| Crystal | Space group | Case | Functional | Remark | Defect formation energy [eV] |
|---|---|---|---|---|---|
| LiCO2 | P21/c | neutral C vacancy, 32-atom cell, from the pure elements | HSE06 hybrid DFT | doubtful: it includes the strain energy of another functional's geometry | 3.60 |
| Se | P2₁2₁2₁ | neutral Li interstitial, 32 atoms per supercell, pure elements as reference | vdW-DF-cx | doubtful: it includes the strain energy of another functional's geometry | -1.31 |
| lithium chromium chloride Li₂CrCl₄ | C2/c | neutral Li monovacancy (6-fold site), 28 atoms per supercell, pure elements as reference | r2SCAN meta-GGA | not the ground state | 2.70 |
| Ba-Rh-Ir-Sn compound Ba₂RhIr₃Sn₄ | P4̄m2 | neutral Ba monovacancy, 30 atoms per supercell, pure elements as reference | MS-PBEl | doubtful: it includes the strain energy of another functional's geometry | 3.53 |